Calculated properties

non-crystalline In-Ga oxide of metal composition In:Ga = 1:2, Ga atom (neighbours O at 1.81, 1.88 and 1.94 Å; H at 1.53 Å; nearest metal Ga at 3.04 Å; 1.53 Å from the defect) at an O vacancy holding two H (charge 0; as two H on metals; the missing O was bonded to 2 Ga; nearest metals Ga at 1.7 Å, Ga at 1.9 Å, Ga at 2.6 Å, In at 3.4 Å and In at 3.5 Å) by r²SCAN (remark: not checked against measurements; a learned potential made the glass; includes a lasting rearrangement of the glass; with the core hole its sign may differ) => initial-state Ga 1s binding-energy shift (relative to its element's mean in the defect-free film) 0.21 eV, initial-state Ga 1s binding-energy shift (relative to the same atom without the defect) 0.07 eV
gas-phase protolysis Ir(acac)(cod) + (CH3)2NNH2 → Ir(CH3N(CH3)NH)(cod) + Hacac, Hacac: acetylacetone (enol), acac: acetylacetonate, cod: 1,5-cyclooctadiene by PBE0-D3(BJ)//ωB97X-D3(BJ) (remark: the same calculation in ωB97M-V missed its lab check on activation energies; the saddle lies below the separated products) => activation enthalpy at 298 K (from separated reactants, singlet path) 62.8 kJ/mol
sinoite (Si2N2O), point defect Sb_{Si}, spin-polarized, total moment 0 μB at charge state -1 and 1 μB at charge state -2 by HISS (remark: one charge is never the lowest (negative U); the same atoms are lower as another defect; such barriers missed their lab check, and real ones can be far lower) => classical capture barrier from the configuration-coordinate curves (electron capture at charge -1) 0.16 eV, Marcus capture barrier (electron capture at charge -1) 0.10 eV
otherwise H-covered Si(110), band of the Ge-H stretch of GeH3 bonded to Ge (mixed with the Si-H stretch of SiH bonded to three Si; 2 modes per cell) at the reacting site after the step Ge2H6(g) → GeH3* + GeH3* (at two bonded surface atoms (bare Ge and bare Ge)), 1.3 nm² cell by r2SCAN+rVV10 (remark: not checked against measurements; the product may have lower forms) => infrared intensity (per cell, field normal to the surface) 7.1 km/mol
aqueous [Pd(C2H4NO2)2], square planar, singlet, ligand bound by 2 amine N and 2 carboxyl O; ligand, in any protonation state: glycinate by B3LYP-D4/C-PCM with no outer waters => highest harmonic wavenumber 3537 cm-1
monoclinic HfO2 in P2_1/c, point defect Ca_{Hf}, spin-1/2 center with charge -1 and roughly C1 symmetry by HSE06 (remark: this charge is never the stable one) => net spin on all the Ca atoms 0.00 electrons, net spin on all the Hf atoms -0.03 electrons, net spin on all the O atoms 1.03 electrons
aqueous cleavage of the Si-N bond of Si(SiH3)(NH2)2-NHSiH3 (a cluster model of silicon-rich nitride) by HF with H3O⁺, associative route in 1 M pre-associated etchant with 3 extra explicit solvent waters by ωB97M-V/SMD//B3LYP-D4 (remark: this method missed its lab check; probably overstates the barrier, as another protonated group would leave first; ωB97M-V's Si-N barriers are far below those from measured etch rates) => Gibbs energy barrier at 25 °C (largest rise from the reactants or any minimum reached first, even off the path) 39.0 kJ/mol, log10 of the Eyring rate per bond in s⁻¹ (25 °C, 1 mol/L of preassociated etchant) 6.0
amorphous InGaZnO_x (In/Ga/Zn molar ratio 10/1/1), O atom (bonded to 2 In and 1 Zn; 3.67 Å from the defect) at interstitial H (charge -1; as a hydroxyl; nearest metals In at 2.6 Å, In at 2.6 Å, In at 2.8 Å, In at 2.9 Å and Zn at 2.9 Å) by LAK on r2SCAN geometries (remark: such values missed their lab check; a learned potential made the glass; metals trap two of the electrons, and in HSE06 such forms are almost never as stable as charge +1; includes a lasting rearrangement of the glass) => quadrupole coupling C_Q of ¹⁷O 2.85 MHz
non-crystalline ZnSnO3, reaction Zn-O + H2O → Zn-OH + H-O of one molecule with one Zn-O bond, at one 2 Å bond of the attacked ZnO4 unit, selected for low transition-state energy, the leaving O bound to 2 Zn and 1 Sn at 97° and 125° from the bond by rev-vdW-DF2 on r2SCAN+rVV10 geometries (remark: not checked against measurements; a learned potential made the glass; other bonds change too; the search is unsure in glasses with a metal; includes a lasting rearrangement of the glass) => energy of the molecule beside the bond before it reacts (relative to the free gas and the empty glass) -0.05 eV
non-crystalline In-Ga oxide of metal composition In:Ga = 3:1, random atom, defect-free by r2SCAN ΔSCF (remark: not checked against measurements; a learned potential made the glass) => core-level Ga 2p binding-energy shift (relative to its element's mean in the defect-free film, mean over 16 sites) -0.06 eV, core-level Ga 2p binding-energy shift (relative to its element's mean in the defect-free film, lowest of 16 sites) -0.36 eV, core-level Ga 2p binding-energy shift (relative to its element's mean in the defect-free film, highest of 16 sites) 0.30 eV, scatter (1σ) of the core-level Ga 2p binding-energy shift (over 16 sites) 0.23 eV, core-level Ga 2p binding-energy shift (relative to its element's mean in the defect-free film, mean over the 9 sites where it's bonded to 4 O) -0.05 eV, core-level Ga 2p binding-energy shift (relative to its element's mean in the defect-free film, mean over the 6 sites where it's bonded to 5 O) -0.07 eV
bare Ir(111), ordered monolayer of the thiol C10H5F17S (R-SH → RS* + ½ H2, R = 1H,1H,2H,2H-perfluorodecyl) by BEEF-vdW on rev-vdW-DF2 geometries (remark: this kind of calculation missed its lab check) => packing density with the lowest energy per molecule (out of 2.24, 2.62 and 3.14) 2.62 molecules/nm²
baddeleyite (ZrO2), point defect Rh_{Zr}, charge +2, spin 3/2, about C1 symmetry, nucleus: Rh with 6 O at 1.83 to 2.13 Å, part of the defect and with the most spin by HSE06 (remark: transition-metal guests' couplings missed their lab check; a lower, rearranged state exists; the orbital term is left out, and may be large) => isotropic ¹⁰³Rh hyperfine coupling a 26.4 MHz, axial ¹⁰³Rh hyperfine coupling b (A∥ = a + 2b) -6.96 MHz
h-BN in P6_3/mmc, Al_{B}–B_{N} complex, at the measured lattice, charge +3, spin 1/2, about Cs symmetry, nucleus: N with 3 B at 1.52 Å and 1 Al at 1.98 Å, 4.0 Å from the atom with the most spin by HSE06 => principal ¹⁴N hyperfine value (smallest in size) 9.02 MHz, principal ¹⁴N hyperfine value (middle in size) 9.12 MHz, principal ¹⁴N hyperfine value (largest in size) 12.3 MHz, core-polarization part of the isotropic ¹⁴N hyperfine coupling -0.83 MHz
single Cr adatom, θ-TaN(0001) with full NH coverage in place of the next N by r2SCAN+rVV10 (remark: this method missed its lab check on barriers; the program warned about an electronic state; the slab's magnetism may be an artefact; an idealized termination) => hopping diffusion barrier in the easiest direction 1.035 eV
B4 ZnO, Cu_{Zn}–V_{O} complex, spin-polarized, total moment 1 μB at charge state +2 and 0 μB at charge state +1 by HISS (remark: such values missed their lab check) => vertical emission energy if radiative (electron capture at charge +2) 0.47 eV, vertical photoionization energy (electron release from charge +1) 2.37 eV, vertical emission energy if radiative (hole capture at charge +1) 1.09 eV, vertical photoionization energy (hole release from charge +2) 2.99 eV
wurtzite GaN in P63mc, As on N's site next to Zn on Ga's site, in its lowest form at each charge by DD-r2SCAN (remark: the spin is unsure; not checked against measurements) => lowest principal value of the elastic dipole (positive if it expands the crystal) (charge +1, Fermi level at the valence band top) 14.7 eV, middle principal value of the elastic dipole (positive if it expands the crystal) (charge +1, Fermi level at the valence band top) 23.8 eV, highest principal value of the elastic dipole (positive if it expands the crystal) (charge +1, Fermi level at the valence band top) 25.6 eV
cubic GaAs, point defect Ru_{Ga}, most stable geometry for each charge state by r²SCAN => transition level above valence band (+1/0) 0.58 eV, pressure coefficient of the transition level's height above the valence band (+1/0) -4 meV/GPa, pressure coefficient of the transition level's depth below the conduction band (+1/0) 114 meV/GPa
beta-Ga2O3 in C2/m, Rh on Ga's site, charge +1, spin 1/2, on the Ga site with 6 O at a mean 2.00 Å, about Cs symmetry, nucleus: Ga with 4 O at 1.82 to 1.88 Å, 3.36 Å from the atom with the most spin, mean of 2 alike by r2SCAN on HSE06 geometries (remark: the isotropic part lacks core polarization; in a test radical the isotropic part was over 25% off the all-electron value) => isotropic ⁶⁹Ga hyperfine coupling a -23.1 MHz, axial ⁶⁹Ga hyperfine coupling b (A∥ = a + 2b) -0.49 MHz
Si dangling-bond defect of the Si_2O≡Si type near the interface of Al2O3 on Si(001), 0.6 Å into the Si from interface 2, the lower (001) face of Si against Al2O3, total charge 0, reaction: Si• + HF → Si-F + H by r²SCAN (remark: one path at one site in one model; the released atom ends up bonded, not free; an end point may not be fully relaxed; more than one step, with one saddle converged; the path dips below its start; not checked against measurements) => forward barrier 1.07 eV
NiCl2* → NiCl* + Cl* on Al/Ni-terminated NiAl(110) with 7.5 Cl/nm² preadsorbed, A = 0.94 nm² by harmonic transition-state theory on rev-vdW-DF2 (remark: this method missed its lab check on clean surfaces' barriers; an adsorbed state may be short-lived; the saddle has no imaginary mode on a rigid slab; the layer rearranges into a higher form than its reference, and a lower one may exist) => log10 of the forward rate constant in s⁻¹ (200 °C) 9.6, log10 of the forward rate constant in s⁻¹ (300 °C) 10.2, log10 of the forward rate constant in s⁻¹ (400 °C) 10.6
amorphous InGaZnO_x (In/Ga/Zn molar ratio 1/4/1), In atom (bonded to 5 O; 3.30 Å from the defect) at an O vacancy holding two H (charge 0; as two H on metals; the missing O was bonded to 1 In, 1 Ga and 2 Zn; nearest metals Zn at 1.9 Å, Zn at 2.0 Å, In at 2.2 Å, Ga at 2.3 Å and Ga at 3.6 Å) by r²SCAN (remark: such values missed their lab check, which had only other elements; a learned potential made the glass; includes a lasting rearrangement of the glass) => quadrupole coupling C_Q of ¹¹⁵In -143 MHz, field-gradient asymmetry η 0.63
gaseous Mo(EtCp)(CO)2, name: dicarbonyl(ethylcyclopentadienyl)molybdenum by PBE0-D3(BJ)//ωB97X-D3(BJ) => adiabatic electron affinity 1.57 eV
amorphous InGaZnO_x (In/Ga/Zn molar ratio 2/1/2), In atom (bonded to 5 O; to 6 O without the defect; 3.82 Å from the defect) at an O vacancy holding two H (charge +2; as one H on metal and a hydroxyl; the missing O was bonded to 3 In and 1 Zn; nearest metals Zn at 1.9 Å, In at 2.1 Å, In at 2.2 Å, Ga at 3.7 Å and In at 3.8 Å) by r²SCAN (remark: not checked against measurements; a learned potential made the glass; without the cell's charged background, about 0.2 eV higher per unit of positive charge; with the core hole its sign may differ) => initial-state In 1s binding-energy shift (relative to its element's mean in the defect-free film) 0.10 eV, initial-state In 1s binding-energy shift (relative to the same atom without the defect) -0.18 eV
short-circuited TiN(111)/Al0.67Sc0.33N(0001)/TiN(111) capacitor with a wurtzite film and Ti-terminated electrodes, 8 cation planes thick, ordered alloy with zigzag chains of the minority cation, rock-salt TiN strained to the film, abrupt single-domain model, Mo replacing the metal in the electrode's first plane at the top interface, P pointing away from the top interface by PBEsol on r2SCAN+rVV10 geometries (remark: the same calculation in HSE06 missed its lab check; the electrode is strained by up to 5.6%; an electrode reconstructed) => electron barrier (interface that the polarization points away from) 0.67 eV, electron barrier (interface that the polarization points toward) 1.42 eV, hole barrier (interface that the polarization points away from) 2.21 eV, hole barrier (interface that the polarization points toward) 1.46 eV